[r²SCAN] CoF6Hg (Fm-3m, no. 225): volume = 17.4 Å³/atom
[r²SCAN] BRu4 (P-3m1, no. 164): ρ = 11.25 g cm⁻³, ΔE vs. competing phases = 238 meV atom⁻¹, cohesive energy = 6.18 eV per atom, D(E_F) = 0.94 per eV per atom
[r²SCAN] Zr2TiGe3N8 (P21/m): heat of formation = -0.88 eV per atom
[r²SCAN] AuIrTa6 (Pm-3, no. 200), (211)-oriented surface: work function φ = 4.10 eV
[r²SCAN] Ni2O7Sr4 (C2/m, no. 12) (remark: the magnetic order is undecided): highest magnetic moment on any atom = 0.93 Bohr magnetons, magnetization = 0.13 T, unsigned degree of spin polarisation at E_F = 6 %, magnetic energy difference ΔE = E_other − E_FM (lowest-energy other order) = 0.0 meV per magnetic atom
[r2SCAN+rVV10] Cu3S3V (P2, no. 3): ρ = 4.71 g cm⁻³, ΔE vs. competing phases = 70 meV atom⁻¹, cohesive energy = 4.39 eV per atom, D(E_F) = 0.16 per eV per atom
[r²SCAN] BaGeO6S (P-1, no. 2): ρ = 4.28 g cm⁻³, ΔE vs. competing phases = 62 meV atom⁻¹, cohesive energy = 5.06 eV per atom
[r2SCAN+rVV10] AgInSe4Zn2 (P-3m1, no. 164): magnetic moment per atom = 0.00 Bohr magnetons per atom
[r²SCAN] CaMgMo2N4 (P21/m): shear modulus = 127 GPa, E-modulus = 319 GPa
[r²SCAN] IrPd5Zr2 (P4/mmm, no. 123): shear modulus = 95 GPa, E-modulus = 245 GPa
[r²SCAN] LiSbSe2 (Cm, no. 8): heat of formation = -0.71 eV per atom
[r2SCAN+rVV10] FeIMnSe2 (P-1, no. 2): ρ = 5.33 g cm⁻³, ΔE vs. competing phases = 78 meV atom⁻¹, cohesive energy = 3.60 eV per atom, D(E_F) = 0.28 per eV per atom
[r2SCAN+rVV10] FSe2Y (P4/nbm, no. 125): volume = 22.2 Å³/atom
[r2SCAN+rVV10] beta-tin(II) selenide: heat of formation = -0.46 eV per atom [expt.: formation enthalpy = -94.5 kJ/mol (β, 298 K)]
[r2SCAN+rVV10] Au2MoO4(CO2) (P-1): ρ = 6.95 g cm⁻³, ΔE vs. competing phases = 67 meV atom⁻¹, cohesive energy = 5.06 eV per atom
[r2SCAN+rVV10] OSeZr (P213, no. 198): magnetic moment per atom = 0.00 Bohr magnetons per atom